With r2SCAN shifted to the HSE06 gap, we obtain for RhBaTeO<sub>6</sub> (space group P312, No. 149) a long-wavelength index of refraction of 2.07, an electronic part of the relative permittivity (ε<sub>el</sub>) of 4.27, a n(589 nm) of 2.48, a static electronic birefringence of 0.181, a birefringence at 589 nm of 0.708 and an energy at which direct absorption first reaches 1 per micrometre of 2.10 eV.